Computed values

InP, gold incorporated on the indium sublattice, charge -2, no free-carrier scattering, 1e20 defects/cm³ / r²SCAN + T-matrix and Boltzmann transport (remark: this method missed its lab check on dopants that give free carriers; the defect's scattering is probably a little low) / ⟨τ_ph-def⁻¹⟩ at 0.5 THz (IFC perturbation only): 0.018 ns⁻¹ / ⟨τ_ph-def⁻¹⟩ at 1 THz (IFC perturbation only): 0.89 ns⁻¹ / ⟨τ_ph-def⁻¹⟩ at 1.5 THz (IFC perturbation only): 85 ns⁻¹ / ⟨τ_ph-def⁻¹⟩ at 2 THz (IFC perturbation only): 40 ns⁻¹ / ⟨τ_ph-def⁻¹⟩ at 3 THz (IFC perturbation only): 38 ns⁻¹